{"formula": "amorphous Ga-Zn-O with Ga:Zn = 2:1", "case": "O atom (bonded to 2 Ga and 1 Zn; 3.46 Å from the defect) at interstitial H (charge -1; as H on metal; nearest metals Ga at 1.6 Å, Zn at 1.8 Å, Ga at 2.9 Å, Ga at 3.2 Å and Zn at 3.2 Å)", "xc": "r²SCAN", "remark": "not checked against measurements; a learned potential made the glass; usually not the lowest form at this charge; without the cell's charged background, about 0.2 eV higher per unit of positive charge; with the core hole its sign may differ", "initial-state O 1s binding-energy shift (relative to its element's mean in the defect-free film) [eV]": -0.53, "initial-state O 1s binding-energy shift (relative to the same atom without the defect) [eV]": 0.00}
{"formula": "amorphous In-Zn oxide (In:Zn = 5:1)", "case": "O atom (bonded to 4 In; 3.70 Å from the defect) at an O vacancy holding two H (charge 0; as two H on metals; the missing O was bonded to 3 In; nearest metals In at 2.0 Å, In at 2.1 Å, In at 2.2 Å, In at 3.3 Å and Zn at 3.3 Å)", "xc": "r²SCAN", "remark": "not checked against measurements; a learned potential made the glass; with the core hole its sign may differ", "initial-state O 1s binding-energy shift (relative to its element's mean in the defect-free film) [eV]": 0.03, "initial-state O 1s binding-energy shift (relative to the same atom without the defect) [eV]": -0.30}
{"formula": "amorphous Ga-Zn-O with Ga:Zn = 1:1", "case": "O atom (bonded to 2 Ga and 1 Zn; 3.68 Å from the defect) at an O vacancy (charge 0; the missing O was bonded to 2 Ga and 1 Zn; nearest metals Ga at 1.7 Å, Zn at 1.9 Å, Ga at 2.9 Å, Ga at 3.0 Å and Ga at 3.6 Å)", "xc": "r²SCAN", "remark": "not checked against measurements; a learned potential made the glass; includes a lasting rearrangement of the glass; with the core hole its sign may differ", "initial-state O 1s binding-energy shift (relative to its element's mean in the defect-free film) [eV]": 0.13, "initial-state O 1s binding-energy shift (relative to the same atom without the defect) [eV]": -0.09}
{"formula": "amorphous In-Ga-O with In:Ga = 3:1", "case": "O atom (bonded to 3 In; to 4 In without the defect; 1.60 Å from the defect) at interstitial H (charge +1; as a hydroxyl; nearest metals In at 2.6 Å, In at 2.6 Å, In at 2.6 Å, In at 2.8 Å and In at 3.2 Å)", "xc": "r²SCAN", "remark": "not checked against measurements; a learned potential made the glass; includes a lasting rearrangement of the glass; without the cell's charged background, about 0.2 eV higher per unit of positive charge; with the core hole its sign may differ", "initial-state O 1s binding-energy shift (relative to its element's mean in the defect-free film) [eV]": -0.15, "initial-state O 1s binding-energy shift (relative to the same atom without the defect) [eV]": -0.07}
{"formula": "amorphous indium gallium zinc oxide with an atomic ratio of In:Ga:Zn = 1:4:1", "case": "O atom (bonded to 3 Ga; 2.68 Å from the defect) (the lower in shift of 2 such) at an O vacancy holding one H (charge +1; as H on metal; the missing O was bonded to 1 In and 2 Ga; nearest metals Ga at 1.8 Å, Ga at 1.9 Å, In at 2.4 Å, Ga at 3.2 Å and Ga at 3.5 Å)", "xc": "r²SCAN", "remark": "not checked against measurements; a learned potential made the glass; without the cell's charged background, about 0.2 eV higher per unit of positive charge; with the core hole its sign may differ", "initial-state O 1s binding-energy shift (relative to its element's mean in the defect-free film) [eV]": 0.62, "initial-state O 1s binding-energy shift (relative to the same atom without the defect) [eV]": 0.27}
{"formula": "amorphous InGaZnO4", "case": "O atom (bonded to 2 In and 2 Ga; to 2 In and 1 Ga without the defect; 2.93 Å from the defect) at an O vacancy with one H 2.6 Å away (charge -1; as H on metal; the missing O was bonded to 1 In, 1 Ga and 1 Zn; the metals nearest to the vacant site are In at 1.5 Å, Ga at 1.6 Å, Ga at 2.6 Å, Ga at 3.5 Å and Ga at 3.6 Å)", "xc": "r²SCAN", "remark": "not checked against measurements; a learned potential made the glass; the structure isn't a minimum in HSE06; metals trap two of the electrons, and in HSE06 such forms are almost never as stable as charge +1; without the cell's charged background, about 0.2 eV higher per unit of positive charge; with the core hole its sign may differ", "initial-state O 1s binding-energy shift (relative to its element's mean in the defect-free film) [eV]": -0.62, "initial-state O 1s binding-energy shift (relative to the same atom without the defect) [eV]": 0.03}
{"formula": "amorphous indium gallium zinc oxide with an atomic ratio of In:Ga:Zn = 1:3:2", "case": "O atom (bonded to 2 Ga and 1 Zn; 2.87 Å from the defect) at an O vacancy holding one H (charge +1; as H on metal; the missing O was bonded to 2 Ga and 1 Zn; nearest metals Ga at 1.8 Å, Ga at 1.9 Å, Zn at 2.2 Å, Ga at 2.9 Å and Zn at 3.4 Å)", "xc": "r²SCAN", "remark": "not checked against measurements; a learned potential made the glass; without the cell's charged background, about 0.2 eV higher per unit of positive charge; with the core hole its sign may differ", "initial-state O 1s binding-energy shift (relative to its element's mean in the defect-free film) [eV]": 0.10, "initial-state O 1s binding-energy shift (relative to the same atom without the defect) [eV]": 0.15}
{"formula": "amorphous In-Ga-O with In:Ga = 1:5", "case": "O atom (bonded to 1 In and 2 Ga; 2.68 Å from the defect) at an O vacancy holding one H (charge -1; as H on metal; the missing O was bonded to 1 In and 2 Ga; nearest metals Ga at 1.8 Å, In at 2.1 Å, Ga at 2.1 Å, Ga at 3.4 Å and Ga at 3.6 Å)", "xc": "r²SCAN", "remark": "not checked against measurements; a learned potential made the glass; metals trap two of the electrons, and in HSE06 such forms are almost never as stable as charge +1; without the cell's charged background, about 0.2 eV higher per unit of positive charge; with the core hole its sign may differ", "initial-state O 1s binding-energy shift (relative to its element's mean in the defect-free film) [eV]": -0.64, "initial-state O 1s binding-energy shift (relative to the same atom without the defect) [eV]": -0.29}
{"formula": "amorphous In-Ga-O with In:Ga = 1:1", "case": "O atom (bonded to 1 In and 2 Ga; to 1 In and 3 Ga without the defect; 2.12 Å from the defect) at an O vacancy (charge +2; the missing O was bonded to 2 In and 1 Ga; nearest metals In at 1.9 Å, In at 2.3 Å, Ga at 2.6 Å, Ga at 3.1 Å and In at 3.2 Å)", "xc": "r²SCAN", "remark": "not checked against measurements; a learned potential made the glass; without the cell's charged background, about 0.2 eV higher per unit of positive charge; with the core hole its sign may differ", "initial-state O 1s binding-energy shift (relative to its element's mean in the defect-free film) [eV]": -0.01, "initial-state O 1s binding-energy shift (relative to the same atom without the defect) [eV]": 0.17}
{"formula": "amorphous In-Ga-Zn oxide (In:Ga:Zn = 10:1:1)", "case": "O atom (bonded to 3 In; 3.36 Å from the defect) at an O vacancy with one H 3.6 Å away (charge -1; as H on metal; the missing O was bonded to 3 In and 1 Zn; the metals nearest to the vacant site are In at 1.7 Å, In at 2.0 Å, In at 2.3 Å, In at 3.5 Å and In at 3.9 Å)", "xc": "r²SCAN", "remark": "not checked against measurements; a learned potential made the glass; it may ionize in a larger cell; metals trap two of the electrons, and in HSE06 such forms are almost never as stable as charge +1; without the cell's charged background, about 0.2 eV higher per unit of positive charge; with the core hole its sign may differ", "initial-state O 1s binding-energy shift (relative to its element's mean in the defect-free film) [eV]": -0.28, "initial-state O 1s binding-energy shift (relative to the same atom without the defect) [eV]": -0.05}
{"formula": "amorphous indium gallium zinc oxide with an atomic ratio of In:Ga:Zn = 4:1:1", "case": "O atom (bonded to 3 In and 1 Zn; 3.14 Å from the defect) at interstitial H (charge +1; as a hydroxyl; nearest metals Ga at 2.3 Å, Ga at 2.6 Å, In at 2.7 Å, Zn at 3.2 Å and In at 3.2 Å)", "xc": "r²SCAN", "remark": "not checked against measurements; a learned potential made the glass; without the cell's charged background, about 0.2 eV higher per unit of positive charge; with the core hole its sign may differ", "initial-state O 1s binding-energy shift (relative to its element's mean in the defect-free film) [eV]": -0.08, "initial-state O 1s binding-energy shift (relative to the same atom without the defect) [eV]": 0.03}
{"formula": "amorphous In-Ga oxide (In:Ga = 2:1)", "case": "O atom (of a hydroxyl; neighbours In at 2.10 Å (which has 6 O), In at 2.12 Å (6 O); H at 0.982 Å; 0.98 Å from the defect) at interstitial H (charge +1; as a hydroxyl; nearest metals In at 2.5 Å, In at 2.5 Å, In at 2.6 Å, In at 2.9 Å and Ga at 3.0 Å)", "xc": "r²SCAN", "remark": "not checked against measurements; a learned potential made the glass; without the cell's charged background, about 0.2 eV higher per unit of positive charge; with the core hole its sign may differ", "initial-state O 1s binding-energy shift (relative to its element's mean in the defect-free film) [eV]": 0.20, "initial-state O 1s binding-energy shift (relative to the same atom without the defect) [eV]": 0.85}
{"formula": "amorphous In-Zn-O with In:Zn = 1:1", "case": "O atom (bonded to 3 In and 1 Zn; 3.60 Å from the defect) at an O vacancy (charge +2; the missing O was bonded to 4 In; nearest metals In at 2.2 Å, In at 2.3 Å, In at 2.4 Å, In at 2.8 Å and Zn at 3.2 Å)", "xc": "r²SCAN", "remark": "not checked against measurements; a learned potential made the glass; without the cell's charged background, about 0.2 eV higher per unit of positive charge; with the core hole its sign may differ", "initial-state O 1s binding-energy shift (relative to its element's mean in the defect-free film) [eV]": -0.29, "initial-state O 1s binding-energy shift (relative to the same atom without the defect) [eV]": -0.20}
{"formula": "amorphous Ga-Zn-O with Ga:Zn = 1:2", "case": "O atom (bonded to 1 Ga and 3 Zn; 3.44 Å from the defect) at an O vacancy holding one H (charge +1; as H on metal; the missing O was bonded to 4 Zn; nearest metals Zn at 1.7 Å, Zn at 2.0 Å, Zn at 2.2 Å, Zn at 2.7 Å and Zn at 3.2 Å)", "xc": "r²SCAN", "remark": "not checked against measurements; a learned potential made the glass; without the cell's charged background, about 0.2 eV higher per unit of positive charge; with the core hole its sign may differ", "initial-state O 1s binding-energy shift (relative to its element's mean in the defect-free film) [eV]": 0.26, "initial-state O 1s binding-energy shift (relative to the same atom without the defect) [eV]": -0.05}
{"formula": "a-Ga2O3", "case": "O atom (neighbours Ga at 1.85 Å (which has 4 O), Ga at 1.88 Å (5 O), Ga at 2.01 Å (5 O)), pristine, quenched model 8", "xc": "r²SCAN", "remark": "not checked against measurements; a learned potential made the glass", "initial-state O 1s binding-energy shift (relative to its element's mean in the defect-free film) [eV]": -0.08}
{"formula": "amorphous indium gallium zinc oxide with an atomic ratio of In:Ga:Zn = 2:1:1", "case": "O atom (bonded to 2 In and 1 Zn; 2.98 Å from the defect) at an O vacancy holding one H (charge -1; as H on metal; the missing O was bonded to 3 In and 1 Zn; nearest metals Zn at 1.7 Å, In at 1.9 Å, In at 2.0 Å, In at 2.4 Å and Ga at 3.7 Å)", "xc": "r²SCAN", "remark": "not checked against measurements; a learned potential made the glass; it may ionize in a larger cell; metals trap two of the electrons, and in HSE06 such forms are almost never as stable as charge +1; without the cell's charged background, about 0.2 eV higher per unit of positive charge; with the core hole its sign may differ", "initial-state O 1s binding-energy shift (relative to its element's mean in the defect-free film) [eV]": -0.64, "initial-state O 1s binding-energy shift (relative to the same atom without the defect) [eV]": 0.09}
{"formula": "amorphous In-Ga-Zn oxide (In:Ga:Zn = 2:3:1)", "case": "O atom (bonded to 2 Ga and 1 Zn; 3.77 Å from the defect) at interstitial H (charge -1; as H on metal; nearest metals Ga at 1.6 Å, Ga at 2.3 Å, Ga at 2.5 Å, Ga at 2.7 Å and Ga at 3.0 Å)", "xc": "r²SCAN", "remark": "not checked against measurements; a learned potential made the glass; usually not the lowest form at this charge; without the cell's charged background, about 0.2 eV higher per unit of positive charge; with the core hole its sign may differ", "initial-state O 1s binding-energy shift (relative to its element's mean in the defect-free film) [eV]": -0.08, "initial-state O 1s binding-energy shift (relative to the same atom without the defect) [eV]": -0.01}
{"formula": "amorphous In-Ga-O with In:Ga = 1:2", "case": "O atom (bonded to 3 Ga; 3.49 Å from the defect) at an O vacancy (charge +2; the missing O was bonded to 2 Ga; nearest metals Ga at 1.9 Å, Ga at 2.7 Å, Ga at 2.8 Å, In at 2.8 Å and Ga at 3.1 Å)", "xc": "r²SCAN", "remark": "not checked against measurements; a learned potential made the glass; without the cell's charged background, about 0.2 eV higher per unit of positive charge; with the core hole its sign may differ", "initial-state O 1s binding-energy shift (relative to its element's mean in the defect-free film) [eV]": 0.18, "initial-state O 1s binding-energy shift (relative to the same atom without the defect) [eV]": -0.06}
{"formula": "amorphous indium gallium zinc oxide with an atomic ratio of In:Ga:Zn = 1:3:6", "case": "O atom (bonded to 1 In and 3 Zn; 3.98 Å from the defect) at an O vacancy holding two H (charge +2; as one H on metal and a hydroxyl; the missing O was bonded to 2 Ga and 1 Zn; nearest metals Ga at 1.8 Å, Ga at 1.9 Å, Zn at 2.6 Å, Zn at 3.2 Å and Ga at 3.4 Å)", "xc": "r²SCAN", "remark": "not checked against measurements; a learned potential made the glass; without the cell's charged background, about 0.2 eV higher per unit of positive charge; with the core hole its sign may differ", "initial-state O 1s binding-energy shift (relative to its element's mean in the defect-free film) [eV]": -0.09, "initial-state O 1s binding-energy shift (relative to the same atom without the defect) [eV]": 0.23}
{"formula": "amorphous Ga-Zn-O with Ga:Zn = 5:1", "case": "O atom (bonded to 3 Ga; 2.66 Å from the defect) at interstitial H (charge -1; as a hydroxyl; nearest metals Ga at 2.4 Å, Ga at 2.6 Å, Ga at 2.7 Å, Zn at 3.0 Å and Ga at 3.2 Å)", "xc": "r²SCAN", "remark": "not checked against measurements; a learned potential made the glass; metals trap two of the electrons; without the cell's charged background, about 0.2 eV higher per unit of positive charge; with the core hole its sign may differ", "initial-state O 1s binding-energy shift (relative to its element's mean in the defect-free film) [eV]": -0.39, "initial-state O 1s binding-energy shift (relative to the same atom without the defect) [eV]": -0.27}
{"formula": "amorphous In2O3", "case": "O atom (bonded to 4 In; 2.78 Å from the defect) at interstitial H (charge +1; as a hydroxyl; nearest metals In at 2.4 Å, In at 2.7 Å, In at 2.7 Å, In at 2.8 Å and In at 2.8 Å)", "xc": "r²SCAN", "remark": "not checked against measurements; a learned potential made the glass; without the cell's charged background, about 0.2 eV higher per unit of positive charge; with the core hole its sign may differ", "initial-state O 1s binding-energy shift (relative to its element's mean in the defect-free film) [eV]": -0.25, "initial-state O 1s binding-energy shift (relative to the same atom without the defect) [eV]": -0.06}
{"formula": "amorphous indium gallium zinc oxide with an atomic ratio of In:Ga:Zn = 1:1:2", "case": "O atom (bonded to 2 In and 2 Zn; 3.84 Å from the defect) at an O vacancy (charge 0; the missing O was bonded to 1 In, 1 Ga and 2 Zn; nearest metals Zn at 1.8 Å, In at 1.9 Å, Zn at 1.9 Å, Ga at 2.5 Å and Zn at 3.4 Å)", "xc": "r²SCAN", "remark": "not checked against measurements; a learned potential made the glass; with the core hole its sign may differ", "initial-state O 1s binding-energy shift (relative to its element's mean in the defect-free film) [eV]": -0.45, "initial-state O 1s binding-energy shift (relative to the same atom without the defect) [eV]": -0.17}
{"formula": "amorphous indium gallium zinc oxide with an atomic ratio of In:Ga:Zn = 2:1:3", "case": "O atom (bonded to 1 Ga and 2 Zn; 2.87 Å from the defect) at an O vacancy holding one H (charge +1; as H on metal; the missing O was bonded to 1 Ga and 2 Zn; nearest metals Ga at 1.8 Å, Zn at 1.9 Å, Zn at 2.1 Å, Zn at 2.9 Å and Ga at 3.3 Å)", "xc": "r²SCAN", "remark": "not checked against measurements; a learned potential made the glass; without the cell's charged background, about 0.2 eV higher per unit of positive charge; with the core hole its sign may differ", "initial-state O 1s binding-energy shift (relative to its element's mean in the defect-free film) [eV]": 0.18, "initial-state O 1s binding-energy shift (relative to the same atom without the defect) [eV]": 0.12}
{"formula": "amorphous indium gallium zinc oxide with an atomic ratio of In:Ga:Zn = 3:2:1", "case": "O atom (bonded to 4 In; 3.17 Å from the defect) at interstitial H (charge -1; as H on metal; nearest metals In at 1.8 Å, In at 2.2 Å, Ga at 3.0 Å, Zn at 3.6 Å and In at 3.7 Å)", "xc": "r²SCAN", "remark": "not checked against measurements; a learned potential made the glass; usually not the lowest form at this charge; includes a lasting rearrangement of the glass; without the cell's charged background, about 0.2 eV higher per unit of positive charge; with the core hole its sign may differ", "initial-state O 1s binding-energy shift (relative to its element's mean in the defect-free film) [eV]": 0.29, "initial-state O 1s binding-energy shift (relative to the same atom without the defect) [eV]": 0.01}
{"formula": "amorphous In-Ga-Zn oxide (In:Ga:Zn = 1:2:1)", "case": "O atom (bonded to 3 Ga; 3.53 Å from the defect) at interstitial H (charge +1; as a hydroxyl; nearest metals Ga at 2.3 Å, Ga at 2.4 Å, In at 2.8 Å, Ga at 2.9 Å and In at 3.0 Å)", "xc": "r²SCAN", "remark": "not checked against measurements; a learned potential made the glass; includes a lasting rearrangement of the glass; without the cell's charged background, about 0.2 eV higher per unit of positive charge; with the core hole its sign may differ", "initial-state O 1s binding-energy shift (relative to its element's mean in the defect-free film) [eV]": 0.03, "initial-state O 1s binding-energy shift (relative to the same atom without the defect) [eV]": 0.08}
{"formula": "amorphous indium gallium zinc oxide with an atomic ratio of In:Ga:Zn = 1:1:4", "case": "O atom (bonded to 2 In and 2 Zn; 3.00 Å from the defect) at an O vacancy holding one H (charge +1; as H on metal; the missing O was bonded to 1 In, 1 Ga and 2 Zn; nearest metals Ga at 1.8 Å, Zn at 2.0 Å, In at 2.5 Å, Zn at 2.6 Å and Ga at 3.2 Å)", "xc": "r²SCAN", "remark": "not checked against measurements; a learned potential made the glass; without the cell's charged background, about 0.2 eV higher per unit of positive charge; with the core hole its sign may differ", "initial-state O 1s binding-energy shift (relative to its element's mean in the defect-free film) [eV]": 0.62, "initial-state O 1s binding-energy shift (relative to the same atom without the defect) [eV]": 0.10}
{"formula": "amorphous In-Ga-Zn oxide (In:Ga:Zn = 4:2:3)", "case": "O atom (bonded to 2 In and 1 Zn; 2.81 Å from the defect) at an O vacancy with one H 2.8 Å away (charge -1; as H on metal; the missing O was bonded to 3 In; the metals nearest to the vacant site are In at 1.9 Å, In at 2.0 Å, In at 2.5 Å, In at 3.1 Å and In at 3.2 Å)", "xc": "r²SCAN", "remark": "not checked against measurements; a learned potential made the glass; metals trap two of the electrons, and in HSE06 such forms are almost never as stable as charge +1; without the cell's charged background, about 0.2 eV higher per unit of positive charge; with the core hole its sign may differ", "initial-state O 1s binding-energy shift (relative to its element's mean in the defect-free film) [eV]": -0.21, "initial-state O 1s binding-energy shift (relative to the same atom without the defect) [eV]": 0.12}
{"formula": "amorphous indium gallium zinc oxide with an atomic ratio of In:Ga:Zn = 5:1:3", "case": "O atom (bonded to 2 In, 1 Ga and 1 Zn; 3.59 Å from the defect) at an O vacancy holding one H (charge -1; as H on metal; the missing O was bonded to 3 In and 1 Zn; nearest metals In at 1.6 Å, In at 2.0 Å, Zn at 2.1 Å, In at 2.7 Å and In at 3.4 Å)", "xc": "r²SCAN", "remark": "not checked against measurements; a learned potential made the glass; it may ionize in a larger cell; metals trap two of the electrons, and in HSE06 such forms are almost never as stable as charge +1; without the cell's charged background, about 0.2 eV higher per unit of positive charge; with the core hole its sign may differ", "initial-state O 1s binding-energy shift (relative to its element's mean in the defect-free film) [eV]": -0.07, "initial-state O 1s binding-energy shift (relative to the same atom without the defect) [eV]": -0.04}
{"formula": "amorphous indium gallium zinc oxide with an atomic ratio of In:Ga:Zn = 2:1:2", "case": "O atom (bonded to 2 In and 2 Zn; 3.71 Å from the defect) at an O vacancy holding one H (charge -1; as H on metal; the missing O was bonded to 1 Ga and 3 Zn; nearest metals Zn at 1.7 Å, Ga at 2.1 Å, Zn at 2.5 Å, Zn at 2.8 Å and In at 2.8 Å)", "xc": "r²SCAN", "remark": "not checked against measurements; a learned potential made the glass; it may ionize in a larger cell; metals trap two of the electrons, and in HSE06 such forms are almost never as stable as charge +1; without the cell's charged background, about 0.2 eV higher per unit of positive charge; with the core hole its sign may differ", "initial-state O 1s binding-energy shift (relative to its element's mean in the defect-free film) [eV]": -0.09, "initial-state O 1s binding-energy shift (relative to the same atom without the defect) [eV]": 0.29}
{"formula": "amorphous In-Zn-O with In:Zn = 2:1", "case": "O atom (bonded to 3 In; 2.80 Å from the defect) at interstitial H (charge -1; as H on metal; nearest metals In at 1.9 Å, In at 2.0 Å, Zn at 2.5 Å, Zn at 2.8 Å and In at 3.0 Å)", "xc": "r²SCAN", "remark": "not checked against measurements; a learned potential made the glass; usually not the lowest form at this charge; without the cell's charged background, about 0.2 eV higher per unit of positive charge; with the core hole its sign may differ", "initial-state O 1s binding-energy shift (relative to its element's mean in the defect-free film) [eV]": -0.63, "initial-state O 1s binding-energy shift (relative to the same atom without the defect) [eV]": -0.10}
{"formula": "amorphous In-Zn-O with In:Zn = 1:5", "case": "O atom (bonded to 4 Zn; 3.19 Å from the defect) at an O vacancy with one H 2.2 Å away (charge -1; as H on metal; the missing O was bonded to 4 Zn; the metals nearest to the vacant site are Zn at 1.6 Å, Zn at 1.6 Å, Zn at 1.9 Å, Zn at 2.3 Å and Zn at 3.4 Å)", "xc": "r²SCAN", "remark": "not checked against measurements; a learned potential made the glass; it may ionize in a larger cell; metals trap two of the electrons, and in HSE06 such forms are almost never as stable as charge +1; without the cell's charged background, about 0.2 eV higher per unit of positive charge; with the core hole its sign may differ", "initial-state O 1s binding-energy shift (relative to its element's mean in the defect-free film) [eV]": 0.38, "initial-state O 1s binding-energy shift (relative to the same atom without the defect) [eV]": 0.19}
{"formula": "amorphous Ga-Zn-O with Ga:Zn = 1:5", "case": "O atom (bonded to 1 Ga and 3 Zn; 2.63 Å from the defect) at an O vacancy with one H 2.1 Å away (charge -1; as H on metal; the missing O was bonded to 1 Ga and 2 Zn; the metals nearest to the vacant site are Ga at 1.4 Å, Zn at 1.7 Å, Zn at 1.7 Å, Zn at 2.9 Å and Ga at 3.2 Å)", "xc": "r²SCAN", "remark": "not checked against measurements; a learned potential made the glass; metals trap two of the electrons, and in HSE06 such forms are almost never as stable as charge +1; without the cell's charged background, about 0.2 eV higher per unit of positive charge; with the core hole its sign may differ", "initial-state O 1s binding-energy shift (relative to its element's mean in the defect-free film) [eV]": 0.08, "initial-state O 1s binding-energy shift (relative to the same atom without the defect) [eV]": -0.20}